Simulation summary

HISS predicts that the CoIn$_8$(10$\bar{1}$0) surface [P$\bar{6}$2m] (20.2 Å slab) has an E$_{vac}$ − E$_F$ of 4.3 eV. DFT-LDA gives an Ag substitutional in hcp Mg (1-in-36 replacement) a density of states within about 0.4 eV of the Fermi energy of 0.342 states/eV per atom. HSE06 hybrid DFT predicts that Zr4TiSn3O16 [Pmm2] has a calculated bandgap of 3.6 eV. r²SCAN+D3(BJ) gives the RbHS(11$\bar{2}$0) surface [R3m] (12.9 Å slab) an E$_{surf}$ of 0.3 J/m^2. GFN1-xTB (tight binding) gives Sb substituting for Ta in TaSi4C5 [P3m1] (1 in 4) a density of states within about 0.4 eV of the Fermi energy of 0.192 states/eV per atom. rVV10 predicts that a nanosheet of ordered Hf$_{0.75}$Ti$_{0.25}$S$_{1.25}$Se$_{0.75}$ [Cm] (2L) has a calculated bandgap of 0.4 eV. MS-PBEl gives the (001) surface of Pd3AuCu [C2/c] (8.9 Å film) (remark: doubtful: it includes the strain energy of another functional's geometry) an E$_{surf}$ of 1.3 J/m^2. r2SCAN meta-GGA gives CaMg$_2$CdTe$_2$Se$_2$ [I4/mmm] a C33 of 101.2 GPa, a C44 of 29.82 GPa, a Poisson's ratio (Hill) of 0.254, a longitudinal sound velocity v$_l$ (polycrystalline) of 4.420 km s⁻¹, a polycrystalline shear wave velocity of 2.539 km s⁻¹ and a θ$_D$ from the mean sound velocity of 284.7 K. r2SCAN meta-GGA predicts that a neutral Au-on-Ge antisite defect (site 1 of 3) in Ca$_2$AuCu$_3$Ge$_4$ [P$\bar{4}$m2] (simulation box of 30 atoms) has a density of states within about 0.4 eV of the Fermi energy of 0.370 states/eV per atom. r2SCAN meta-GGA gives a neutral missing Sr atom in SrPbTi$_2$O$_6$ [C2/m] (simulation box of 40 atoms) a calculated E$_{gap}$ (HOMO-LUMO) of 1.341 eV. DFT (PBEsol) predicts that the Sc$_4$IrCo$_2$(0001) surface [R$\bar{3}$m] (14.2 Å slab) has a density of states within about 0.2 eV of the Fermi energy of 0.599 states/eV per atom. optPBE-vdW predicts that PbCdS$_2$ [Cm] has a calculated max. energy gap near E$_F$ of 0.988 eV and a calculated E$_{gap}$ (HOMO-LUMO) of 0.988 eV. DFT (PBEsol) predicts that an Al-for-Sn substitution (9-fold site) in Ca$_2$NiSn$_2$ [C2/m] (1-in-12 replacement) has a density of states within about 0.4 eV of the Fermi energy of 0.574 states/eV per atom. r2SCAN meta-GGA gives Pt$_2$NiCu$_9$ [P$\bar{3}$m1] an enthalpy of formation of -0.1 eV atom⁻¹. HSE06 hybrid DFT gives the BaMn$_2$PAs(100) surface [I4mm] (3.8 Å slab) (remark: doubtful) an E$_{vac}$ − E$_F$ of 3.7 eV. r2SCAN meta-GGA predicts that the TaMoSi(001) surface [Pnma] (8.0 Å slab) has an E$_{surf}$ of 2.5 J/m^2. HSE06 hybrid DFT gives the (110) surface of NbRhAl2 [P4/mmm] (8.3 Å film) a density of states within about 0.2 eV of the Fermi energy of 0.462 states/eV per atom. HSE06 hybrid DFT gives DyAgCu4 [F-43m] (remark: doubtful) a density of states within about 0.4 eV of the Fermi energy of 0.751 states/eV per atom and an electron spin polarization in an energy window around E$_F$ of -44.37 %. DFT (PBEsol) predicts that the ordered W$_{0.75}$Mo$_{0.25}$(100) surface [I4/mmm] (11.1 Å slab) has an E$_{vac}$ − E$_F$ of 4.8 eV. rev-vdW-DF2 gives NbMo$_3$S$_2$Se$_6$ [Cm] a density of states within about 0.4 eV of the Fermi energy of 0.325 states/eV per atom. DFT-LDA predicts that the Sc$_2$Ir$_6$B(111) surface [Fm$\bar{3}$m] (18.4 Å slab) has an E$_{vac}$ − E$_F$ of 5.4 eV. PET-OMat-S (machine-learned potential) predicts that VMoAs$_4$ [Cm] has a wavenumber of the lowest-lying optical phonon at the Brillouin zone centre (negative if imaginary) of 131.9 cm⁻¹. DFT (PBEsol) predicts that WMo$_2$Ge$_6$ [Fmmm] has an enthalpy of formation of -0.2 eV atom⁻¹. DFT (PBEsol) predicts that the UIr$_2$Si$_2$(100) surface [P4/nmm] (4.1 Å slab) (remark: not the ground state) has a magnetic moment of 0.3 μB/atom. PET-OMAD-S (machine-learned potential) predicts that the InGaSe$_3$(010) surface [Cc] (6.0 Å slab) has an E$_{surf}$ of 0.3 J/m^2. PET-MAD-S 1.6 (machine-learned potential) predicts that TaWGe [P$\bar{6}$2m] has a cell volume per atom of 16 A^3/atom. r2SCAN meta-GGA gives Ga substituting for Sc (next to 2 As, 3 Sb and 1 Te) in Sc4Sb2AsTe [P2/m] (1 in 16) a ΔE$_{sub}$ of 3.0 eV. r²SCAN+SOC gives a Zn-for-In substitution (3-fold site) in Ba$_3$In$_5$ [P6$_3$/mmc] (1-in-20 replacement) a density of states within about 0.4 eV of the Fermi energy of 0.478 states/eV per atom. r2SCAN meta-GGA predicts that Mn$_2$IrSi [F$\bar{4}$3m] (remark: doubtful) has a wavenumber of the lowest-lying optical phonon at the Brillouin zone centre (negative if imaginary) of 153.2 cm⁻¹. HSE06 hybrid DFT gives the Fe$_2$Pt$_3$(100) surface [Fdd2] (4.6 Å slab) a magnetic moment of 1.6 μB/atom. EAM (force field) gives the (110) surface of Fe2Co2Ni [I4mm] (3.5 Å film) an E$_{surf}$ of 1.9 J/m^2. DFT (PBEsol) predicts that the In$_2$Se(110) surface [C2/m] (7.8 Å slab) has a nearest-neighbor distance averaged over all atoms of 2.701 Å, a height difference between the highest and lowest nuclei in the film of 7.396 Å and a separation of the closest pair of atoms of 2.655 Å.